Simulation summary

Task: estimate the SevenNet-0 (machine-learned potential) result for cubic Pd₂CoSn (space group F4̄3m, cubic).
Answer: elastic stiffness coefficient c11 135.5 GPa, elastic stiffness coefficient c12 164.6 GPa and elastic stiffness coefficient c44 31.34 GPa

Task: estimate the SevenNet-l3i5 (machine-learned potential) result for rhombohedral SrOsF₆ (space group R3̄, rhombohedral) (lattice parameters set to BaOsF₆ values) (remark: doubtful: the cells may differ in a second way, such as a distortion that only some of them made, so their differences needn't come from the stated change).
Answer: elastic stiffness coefficient c11 -4.72 GPa, elastic stiffness coefficient c12 72.54 GPa, elastic stiffness coefficient c13 32.31 GPa, elastic stiffness coefficient c33 64.21 GPa and elastic stiffness coefficient c44 -20.69 GPa

Q: What does PET-OMat-S (machine-learned potential) give for ZrCu2Sb (space group P63/mmc) (remark: doubtful: the cell is unstable against strain in DFT)?
A: The elastic stiffness coefficient c11 is 69.19 GPa, the elastic stiffness coefficient c12 is 185.6 GPa, the elastic stiffness coefficient c13 is 77.58 GPa, the elastic stiffness coefficient c33 is 133.6 GPa and the elastic stiffness coefficient c44 is 24.23 GPa.

Task: estimate the PBEsol result for tetragonal Li₂AlH₅ (space group P4/mmm, tetragonal) (remark: doubtful: the cell is unstable against strain in DFT).
Answer: elastic stiffness coefficient c11 67.83 GPa, elastic stiffness coefficient c12 -2.57 GPa, elastic stiffness coefficient c13 5.51 GPa, elastic stiffness coefficient c33 114.1 GPa and elastic stiffness coefficient c44 -61.58 GPa

Task: estimate the PBEsol result for tetragonal zirconium tritelluride (ZrTe₃) (space group P4/mmm, tetragonal).
Answer: elastic stiffness coefficient c11 90.76 GPa, elastic stiffness coefficient c12 91.71 GPa, elastic stiffness coefficient c13 36.18 GPa, elastic stiffness coefficient c33 121.2 GPa and elastic stiffness coefficient c44 -2.16 GPa

Q: What does r2SCAN give for tetragonal Ti₂MoPd (space group P4/mmm, tetragonal) (remark: doubtful: the k-mesh, or the interpolation on it, may be too coarse)?
A: The elastic stiffness coefficient c11 is 264.5 GPa and the elastic stiffness coefficient c12 is 152.5 GPa.

Task: estimate the PET-OMat-S (machine-learned potential) result for rhombohedral Na₂K₂ZnBi₂ (space group R3̄m, rhombohedral).
Answer: elastic stiffness coefficient c11 19.49 GPa, elastic stiffness coefficient c12 6.11 GPa, elastic stiffness coefficient c13 6.12 GPa, elastic stiffness coefficient c33 26.36 GPa and elastic stiffness coefficient c44 -9.40 GPa

Q: What does PBEsol give for tetragonal Au₃Bi (space group I4/mmm, tetragonal) (remark: doubtful: the cell is unstable against strain in DFT)?
A: The elastic stiffness coefficient c11 is 114.9 GPa, the elastic stiffness coefficient c12 is 140.2 GPa, the elastic stiffness coefficient c13 is 112.8 GPa, the elastic stiffness coefficient c33 is 141.3 GPa and the elastic stiffness coefficient c44 is -11.99 GPa.

Task: estimate the PET-OMat-S (machine-learned potential) result for rhombohedral Pb₄PtS₂Se₃ (space group R3m, rhombohedral).
Answer: elastic stiffness coefficient c11 -371.2 GPa, elastic stiffness coefficient c12 489.6 GPa, elastic stiffness coefficient c13 44.68 GPa, elastic stiffness coefficient c33 67.84 GPa and elastic stiffness coefficient c44 -40.34 GPa

Task: estimate the PET-OMat-S (machine-learned potential) result for cubic Au₂Pb (space group Fm3̄m, cubic) (remark: doubtful: the cell is unstable against strain in DFT).
Answer: elastic stiffness coefficient c11 36.62 GPa, elastic stiffness coefficient c12 43.96 GPa and elastic stiffness coefficient c44 -7.19 GPa

Task: estimate the PET-OMat-S (machine-learned potential) result for hexagonal CoIr₃Ge₂ (space group P6̄m2, hexagonal).
Answer: elastic stiffness coefficient c11 295.5 GPa, elastic stiffness coefficient c12 295.6 GPa, elastic stiffness coefficient c13 149.5 GPa, elastic stiffness coefficient c33 343.9 GPa and elastic stiffness coefficient c44 49.32 GPa

Q: What does SevenNet-l3i5 (machine-learned potential) give for CuAlOTe (space group P4/nmm) (remark: doubtful: the cell is unstable against strain in DFT)?
A: The elastic stiffness coefficient c11 is 149.6 GPa, the elastic stiffness coefficient c12 is 92.83 GPa, the elastic stiffness coefficient c13 is 38.51 GPa, the elastic stiffness coefficient c33 is 160.6 GPa and the elastic stiffness coefficient c44 is -142.6 GPa.

Task: estimate the SevenNet-0 (machine-learned potential) result for Ba3SrGe2O6 (space group P-3m1).
Answer: elastic stiffness coefficient c11 75.29 GPa, elastic stiffness coefficient c12 70.66 GPa, elastic stiffness coefficient c13 31.72 GPa, elastic stiffness coefficient c33 82.20 GPa and elastic stiffness coefficient c44 9.40 GPa

Q: What does PET-OMat-S (machine-learned potential) give for trigonal InB₅PSb₅ (space group P3m1, trigonal)?
A: The elastic stiffness coefficient c11 is 159.8 GPa, the elastic stiffness coefficient c12 is 45.59 GPa, the elastic stiffness coefficient c13 is 20.90 GPa, the elastic stiffness coefficient c33 is 42.80 GPa and the elastic stiffness coefficient c44 is -14.46 GPa.

Task: estimate the r2SCAN+D3(BJ) result for CaTe (space group R-3m) (remark: doubtful: the cell is unstable against strain in DFT).
Answer: elastic stiffness coefficient c11 42.55 GPa, elastic stiffness coefficient c12 38.38 GPa, elastic stiffness coefficient c13 0.78 GPa, elastic stiffness coefficient c33 12.10 GPa and elastic stiffness coefficient c44 -2.96 GPa

Q: What does PBEsol give for cubic MoPtAgAl (space group F4̄3m, cubic) (remark: doubtful: the cell is unstable against strain in DFT)?
A: The elastic stiffness coefficient c11 is 178.2 GPa, the elastic stiffness coefficient c12 is 193.2 GPa and the elastic stiffness coefficient c44 is 92.54 GPa.

Q: What does PBEsol give for Cs2TeBr6 (space group Fm-3m) (on the lattice of Cs2TeI6)?
A: The elastic stiffness coefficient c11 is 5.01 GPa, the elastic stiffness coefficient c12 is -0.07 GPa, the elastic stiffness coefficient c44 is -0.26 GPa, the VRH shear modulus G is 1.87 GPa and the Young's modulus (Voigt–Reuss–Hill average) is 4.42 GPa.

Task: estimate the PET-MAD-S 1.6 (machine-learned potential) result for tetragonal ScWO₄ (space group I4₁/a, tetragonal).
Answer: elastic stiffness coefficient c11 251.2 GPa, elastic stiffness coefficient c12 164.7 GPa, elastic stiffness coefficient c13 88.09 GPa, elastic stiffness coefficient c33 240.9 GPa and elastic stiffness coefficient c44 16.59 GPa

Task: estimate the MACE-MPA-0 (machine-learned potential) result for rhombohedral W₂MoCo (space group R3̄m, rhombohedral).
Answer: elastic stiffness coefficient c11 223.1 GPa, elastic stiffness coefficient c12 285.0 GPa, elastic stiffness coefficient c13 175.4 GPa, elastic stiffness coefficient c33 372.4 GPa and elastic stiffness coefficient c44 -179.2 GPa

Task: estimate the PET-OMAD-S (machine-learned potential) result for tetragonal PbMg₄S₃Se₂ (space group I4mm, tetragonal).
Answer: elastic stiffness coefficient c11 114.8 GPa, elastic stiffness coefficient c12 24.71 GPa, elastic stiffness coefficient c13 28.55 GPa, elastic stiffness coefficient c33 63.74 GPa and elastic stiffness coefficient c44 -7.13 GPa

Task: estimate the SevenNet-0 (machine-learned potential) result for tetragonal Mn₃FeNi₄ (space group I4/mmm, tetragonal) (remark: doubtful: it relaxed to a cell whose proportions differ from the given one's by over 8%).
Answer: elastic stiffness coefficient c11 192.7 GPa, elastic stiffness coefficient c12 81.44 GPa, elastic stiffness coefficient c13 143.3 GPa, elastic stiffness coefficient c33 149.9 GPa and elastic stiffness coefficient c44 65.57 GPa

Task: estimate the PBEsol result for Mn2IrNi3Ga2 (space group P-4m2).
Answer: elastic stiffness coefficient c11 267.2 GPa, elastic stiffness coefficient c12 120.2 GPa, elastic stiffness coefficient c13 184.2 GPa, elastic stiffness coefficient c33 241.0 GPa, elastic stiffness coefficient c44 119.6 GPa and VRH Poisson's ratio 0.333

Q: What does LDA give for tetragonal NaLiHgTe₂ (space group I4̄m2, tetragonal) (remark: doubtful: the cell is unstable against strain in DFT)?
A: The elastic stiffness coefficient c11 is 54.48 GPa, the elastic stiffness coefficient c12 is 8.14 GPa, the elastic stiffness coefficient c13 is 14.78 GPa, the elastic stiffness coefficient c33 is 64.05 GPa and the elastic stiffness coefficient c44 is -13.68 GPa.

Task: estimate the PET-OMat-S (machine-learned potential) result for hexagonal In₄Pd₂GaAl (space group P6̄m2, hexagonal).
Answer: elastic stiffness coefficient c11 74.39 GPa, elastic stiffness coefficient c12 84.26 GPa, elastic stiffness coefficient c13 47.16 GPa, elastic stiffness coefficient c33 70.07 GPa and elastic stiffness coefficient c44 -0.82 GPa

Q: What does PET-OMAD-S (machine-learned potential) give for AgAl (space group P213)?
A: The elastic stiffness coefficient c11 is 84.34 GPa, the elastic stiffness coefficient c12 is 101.2 GPa and the elastic stiffness coefficient c44 is 6.47 GPa.

Task: estimate the SevenNet-l3i5 (machine-learned potential) result for trigonal Nb₂Ti₄Co₃ (space group P3̄m1, trigonal).
Answer: elastic stiffness coefficient c11 184.9 GPa, elastic stiffness coefficient c12 107.1 GPa, elastic stiffness coefficient c13 104.5 GPa, elastic stiffness coefficient c33 245.6 GPa and elastic stiffness coefficient c44 -12.87 GPa

Task: estimate the PBEsol result for cubic Ca₂CdSeO₆ (space group Fm3̄m, cubic) (remark: doubtful: the cell is unstable against strain in DFT).
Answer: elastic stiffness coefficient c11 266.1 GPa, elastic stiffness coefficient c12 81.30 GPa and elastic stiffness coefficient c44 -148.4 GPa

Q: What does PBEsol give for γ-lanthanum metal (remark: doubtful: the cell is unstable against strain in DFT)?
A: The elastic stiffness coefficient c11 is -16.16 GPa, the elastic stiffness coefficient c12 is 51.09 GPa and the elastic stiffness coefficient c44 is 5.48 GPa.
In the lab, it shows a C44 of 10 GPa (bcc, bcc phase, stabilised by temperature).

Q: What does EAM (force field) give for rhombohedral CoAg₆ (space group R3̄m, rhombohedral)?
A: The elastic stiffness coefficient c11 is 147.0 GPa, the elastic stiffness coefficient c12 is 82.87 GPa, the elastic stiffness coefficient c13 is 61.41 GPa, the elastic stiffness coefficient c33 is 168.5 GPa and the elastic stiffness coefficient c44 is 10.28 GPa.

Task: estimate the PET-OMAD-S (machine-learned potential) result for cubic disodium selenide (Na₂Se) (space group Pn3̄m, cubic) (lattice parameters set to Ag₂Se values).
Answer: elastic stiffness coefficient c11 14.79 GPa, elastic stiffness coefficient c12 69.70 GPa and elastic stiffness coefficient c44 -73.76 GPa

Task: estimate the rigid-ion Morse (force field) result for trigonal Zn₄SnSiO₈ (space group P3m1, trigonal).
Answer: elastic stiffness coefficient c11 -1.02 GPa, elastic stiffness coefficient c12 192.7 GPa, elastic stiffness coefficient c13 60.68 GPa, elastic stiffness coefficient c33 269.6 GPa and elastic stiffness coefficient c44 -15.79 GPa

Task: estimate the PBEsol result for tetragonal argentous oxide (Ag₂O) (space group P4₂/mnm, tetragonal) (remark: doubtful: the cell is unstable against strain in DFT).
Answer: elastic stiffness coefficient c11 128.8 GPa, elastic stiffness coefficient c12 134.9 GPa, elastic stiffness coefficient c13 74.43 GPa, elastic stiffness coefficient c33 122.5 GPa and elastic stiffness coefficient c44 -86.52 GPa